La2Y5Sc2 [P-1] by r²SCAN → volume 32.5 Å^3/atom